DFT (r2SCAN) predicts that TiBeC(112̄8) surface (P6₃/mmc) has an electron work function of 3.99 eV.